Computed values

Compound & Space group & System & Theory & Remark & Magnetic moment [μB/atom] & experiment \\
\hline
orthorhombic VRuPtAu & Pmmm & +1.5% biaxial strain in the (100) plane & r2SCAN+D3(BJ)-ATM & doubtful & 0.1 & - \\
monoclinic CaMnBr6 & C2 & - & DD-r2SCANH & - & 0.4 & - \\
monoclinic YVCu2Te4 & P2/m & - & PBEsol+SOC & - & 0.3 & - \\
triclinic Cu3Nb2O8 & P-1 & - & PBEsol & not the ground state; doubtful: two programs disagree under PBEsol & 0.2 & - \\
MgMnNi2C & P4/mmm & - & MVS & not the ground state & 0.5 & - \\
cubic Mn2RhIn & F-43m & on the lattice of Mn2CoIn & mBEEF & - & 2.0 & - \\
tetragonal MoIr2CuAl4 & P4mm & - & vdW-DF-C09 & - & 0.0 & - \\
tetragonal dimanganese phosphide & P4/nmm & - & optB88-vdW+SOC & not the ground state & 1.5 & - \\
NaGaVO4 & I-4 & - & r2SCAN+D3(BJ) & - & 0.1 & - \\
orthorhombic Fe2Zn2OSe3 & C222 & - & optB86b-vdW & - & 0.0 & - \\
hexagonal TiAlGe & P-62m & on the lattice of ScAlGe & HSE06 & - & 0.3 & - \\
tetragonal Sc3Co2Ga & P4/mmm & -3.6% uniaxial strain along [001] & PBEsol & - & 0.1 & - \\
orthorhombic MgMn3STe3 & Amm2 & - & r²SCAN & not the ground state & 1.9 & - \\
cubic Gd3GaO & Pm-3m & -3.6% uniaxial strain along [001] & PBEsol+U & not the ground state & 4.4 & - \\
tetragonal ordered Sc2Hf0.5Zr0.5Co3 & I4/mmm & - & HSE06 & - & 0.2 & - \\
rhombohedral AlNiF6 & R-3 & - & HSE06 & - & 0.4 & - \\
tetragonal Ni5Ag & P4/mmm & - & r²SCAN & - & 0.6 & - \\
tetragonal MnGaSn & I4mm & - & PBEsol & - & 0.0 & - \\
trigonal Ge2NiF6 & P-3 & - & r2SCAN+rVV10 & - & 0.2 & - \\
tetragonal FeNi3 & I4/mmm & on the lattice of FePd3 & PBEsol+SOC & - & 1.2 & unstrained FeNi3 (Cu3Au type, Pm-3m): saturation moment per atom = 1.2 μB (ordered, approximate) \\
V2Mo2SSe7 & P3m1 & - & HSE06 & - & 0.2 & - \\
monoclinic Ag3PdNi & P2/m & - & r²SCAN & - & 0.1 & - \\
tetragonal diiron carbide & I4/mcm & on the lattice of Fe2B & r2SCAN+rVV10 & - & 1.7 & unstrained Fe2C (ε): saturation moment per atom = 1.15 μB \\
tetragonal HfMnRu2 & P4/mmm & - & AM05 & - & 0.8 & - \\
Sr2LaFeO6 & Fm-3m & on the lattice of Ba2LaFeO6 & r²SCAN & - & 0.3 & - \\
Ag2CoSnS4 & I-42m & +1.6% biaxial strain in the (100) plane & PBEsol+U & - & 0.0 & - \\
hexagonal MoCu2Al & P63/mmc & - & r2SCAN-L & - & 0.3 & - \\
TiRuAl2 & Fm-3m & - & r2SCAN+D3(BJ)-ATM & - & 0.1 & - \\
orthorhombic FePt2Ni & Cmmm & - & r²SCAN & - & 1.3 & - \\
trigonal ordered Cd0.5Hg0.5MnTe2 & P3m1 & on the lattice of CdHgZn2Te4 & r²SCAN & - & 1.2 & - \\
cubic Co2GaGe & Fm-3m & +4.5% biaxial strain in the (001) plane & rev-vdW-DF2 & - & 0.3 & - \\
cubic Ba2FeInO6 & Fm-3m & - & TASK & not the ground state & 0.3 & - \\